First-principles data

compound	symmetry	system	theory	surface energy [J/m^2]
Mo4W3Nb2	I4/mmm, #139	(1 0 3) surface plane	DFT (r2SCAN)	3.49